First-principles data

Q: What does r²SCAN give for YbCuSb2 in P4/nmm?
A: The C11 is 117 GPa, the C12 is 43.0 GPa, the C13 is 39.0 GPa, the C33 is 77.8 GPa, the C44 is 18.0 GPa and the C66 is 45.4 GPa.

Task: estimate the r²SCAN result for HfRh2IrB in P4/mmm.
Answer: real part ε1 of the complex permittivity for 633 nm light 11 and imaginary part of the dielectric function at 633 nm 13

Task: estimate the r²SCAN result for Ti2AuC in R-3m.
Answer: absorptive part of the interband relative permittivity at 0.5 eV 56, absorptive part of the interband relative permittivity at 0.75 eV 77, absorptive part of the interband relative permittivity at 1 eV 44, absorptive part of the interband relative permittivity at 1.25 eV 29, absorptive part of the interband relative permittivity at 1.5 eV 20 and absorptive part of the interband relative permittivity at 2 eV 9.3

Q: What does r2SCAN+U give for Np2O4F in C2/m?
A: The electronic density of states at the Fermi level N(EF) is 0.14 per eV per atom.

Q: What does r²SCAN give for Ca3(AsO4)2 (tricalcium arsenate) in C2/m?
A: The energy separation between the two highest valence bands is 0.03 eV.

Q: What does r²SCAN give for SrLa2WO7 in P21/c?
A: The 5d orbital population per La atom (occupied states) is 1.1, the band center ε_5d − E_VBM of occupied La states is -2.25 eV, the 4f orbital population per La atom (occupied states) is 0.2, the band center ε_4f − E_VBM of occupied La states is -1.22 eV, the 5d orbital population per W atom (occupied states) is 3.0 and the band center ε_5d − E_VBM of occupied W states is -4.13 eV.

Q: What does r²SCAN give for LaCu5Ag in Pnma?
A: The minimum Cu–Cu interatomic distance is 2.46 angstrom, the closest Cu–Ag contact distance is 2.69 angstrom and the closest La–Cu contact distance is 2.96 angstrom.

Task: estimate the r²SCAN result for Sc3CuAu2In3 in P-62m.
Answer: mean Bader effective charge QB of Sc 1.59 e, mean Bader effective charge QB of Cu -0.81 e, mean Bader effective charge QB of Au -1.76 e and mean Bader effective charge QB of In -0.15 e

Q: What does r2SCAN+rVV10 give for Sr5Ge2Te2 in Cmce?
A: The Pugh's ductility index (B/G) is 1.48, the longitudinal sound velocity is 3.92 km/s, the sound velocity vT (shear mode) is 2.34 km/s, the mean sound speed is 2.59 km/s, the Debye characteristic temperature is 241 K and the κph,min is 0.47 W m⁻¹ K⁻¹.

Task: estimate the r2SCAN+rVV10 result for hexagonal antiperovskite Ba3SbN.
Answer: atomic volume 32.5 Å3/atom

Q: What does r²SCAN give for LiEu(SO4)2 in P-4n2?
A: The lithium electric field gradient (Vzz) is 0.17 ×10²¹ V/m², the lithium electric field gradient (EFG) asymmetry parameter is 0.35, the magnitude of the Li quadrupole coupling constant is 0.164 MHz, the highest zero-field quadrupole resonance frequency of the Li nuclei is 0.084 MHz, the sulfur electric field gradient (Vzz) is 1.96 ×10²¹ V/m² and the sulfur electric field gradient (EFG) asymmetry parameter is 0.33.

Q: What does r2SCAN+U+rVV10 give for Tl2MnBr5 in Cm?
A: The closest Mn–Br contact distance is 2.47 angstrom and the closest Tl–Br contact distance is 3.33 angstrom.

Task: estimate the r2SCAN+rVV10 result for Tl2AgNp2Se6 in P-1.
Answer: 5f orbital population per Np atom (occupied states) 3.9, Np 5f-band center vs. EF (occupied states) -0.99 eV, 4p orbital population per Se atom (occupied states) 4.4 and Se 4p-band center vs. EF (occupied states) -2.14 eV

Q: What does r²SCAN give for YCo2B2C in I4/mmm?
A: The 2p orbital population per C atom (occupied states) is 3.3 and the C 2p-band center vs. EF (occupied states) is -4.55 eV.

Task: estimate the HSE06 result for LiAuIn2Te4 in I-42m.
Answer: calculated VBM–CBM gap 1.00 eV

Q: What does HSE06 give for AgCrSnSe2S2 in Imm2?
A: The calculated VBM–CBM gap is 0.83 eV.

Task: estimate the r²SCAN result for InGa2Sn in P4/mmm (remark: metallic, and in good metals electrons carry most of the heat).
Answer: Pugh's ductility index (B/G) 6.84, longitudinal sound velocity 2.97 km/s, sound velocity vT (shear mode) 1.04 km/s, mean sound speed 1.18 km/s, Debye characteristic temperature 124 K and κph,min 0.35 W m⁻¹ K⁻¹

Task: estimate the r²SCAN result for Zn2InGa3 in C2/m.
Answer: reflectance at a wavelength of 450 nm 78 %, reflectance at a wavelength of 550 nm 79 %, reflectance at a wavelength of 633 nm 78 % and reflectance at a wavelength of 650 nm 77 %

Task: estimate the r²SCAN result for Nb2RuSi2 in P4/mbm.
Answer: niobium electric field gradient (Vzz) -5.59 ×10²¹ V/m², niobium electric field gradient (EFG) asymmetry parameter 0.67, magnitude of the Nb quadrupole coupling constant 43.3 MHz, highest zero-field quadrupole resonance frequency of the Nb nuclei 6.94 MHz, ruthenium electric field gradient (Vzz) -0.65 ×10²¹ V/m² and ruthenium electric field gradient (EFG) asymmetry parameter 0.00

Q: What does r²SCAN give for La3Au8Sn3 in C2/m?
A: The La 5d PDOS at EF (states/eV/La atom) is 0.65, the La 4f PDOS at EF (states/eV/La atom) is 0.10, the Au 5d PDOS at EF (states/eV/Au atom) is 0.077, the Sn 5s PDOS at EF (states/eV/Sn atom) is 0.047 and the Sn 5p PDOS at EF (states/eV/Sn atom) is 0.42.

Q: What does r²SCAN give for ZnBe2F6 in C2/c?
A: The mean Zn Bader volume is 8.7 Å3, the mean Be Bader volume is 1.3 Å3 and the mean F Bader volume is 14.4 Å3.

Task: estimate the HSE06 result for YSe2Cl2 in C2/m.
Answer: calculated VBM–CBM gap 1.63 eV

Task: estimate the r²SCAN result for SrNi3 in Pmmn.
Answer: minimum Ni–Ni interatomic distance 2.32 angstrom and closest Sr–Ni contact distance 2.91 angstrom

Q: What does r²SCAN give for La2Rh3Pt in R-3m?
A: The mean Bader effective charge QB of La is 1.40 e, the mean Bader effective charge QB of Rh is -0.62 e and the mean Bader effective charge QB of Pt is -0.96 e.

Task: estimate the HSE06 result for Ag(BF4)2 in C2/m.
Answer: largest sphere-integrated Ag moment magnitude 0.66 μB

Task: estimate the r²SCAN result for ordered Ba0.5Ca0.5Pd2In in P-6m2.
Answer: magnitude of the Ca quadrupole coupling constant 2.37 MHz, highest zero-field quadrupole resonance frequency of the Ca nuclei 0.508 MHz, indium electric field gradient (Vzz) 19.2 ×10²¹ V/m², indium electric field gradient (EFG) asymmetry parameter 0.00, magnitude of the In quadrupole coupling constant 358 MHz and highest zero-field quadrupole resonance frequency of the In nuclei 59.6 MHz

Task: estimate the r2SCAN+rVV10 result for Sn5PSe4 in I4/mmm.
Answer: electronic density of states at the Fermi level N(EF) 0.27 per eV per atom

Task: estimate the r²SCAN result for EuCmV2O8 in I-4m2.
Answer: mean Bader effective charge QB of Eu 2.19 e, average Bader charge of Cm 2.25 e, mean Bader effective charge QB of V 2.26 e and mean Bader effective charge QB of O -1.12 e

Task: estimate the r2SCAN+rVV10 shifted to the HSE06 gap result for Rb2Hg2PdCl8 in C2/m.
Answer: energy at which direct absorption first reaches 1 per micrometre 4.01 eV, calculated onset–gap separation (E_onset − E_gap) 0.72 eV, energy at which direct absorption first reaches 10 per micrometre 4.60 eV, linear absorption coefficient (direct transitions, 589 nm) 0.00 per μm and limiting efficiency of a 0.5-micrometre-thick solar cell based on the direct absorption spectrum 1.0 %

Q: What does r2SCAN+rVV10 give for Gd2NBr2 in P-3m1?
A: The net spin moment is 2.92 Bohr magnetons per atom.

Q: What does r²SCAN give for PdZrF6 in R-3?
A: The CBM effective mass is 36.00 m_0.

Task: estimate the r2SCAN + SOC result for Zn2HfCl8 in C2/m.
Answer: VB spin splitting 0.00 meV, VB spin-splitting coefficient α 0.00 eV Å, spin-orbit-induced spin splitting in the conduction band 0.00 meV and spin-splitting coefficient αCB 0.00 eV Å